Calculated properties

RbAgCaH₄ (I4mm) / HSE06 hybrid DFT / theoretical bandgap: 2.62 eV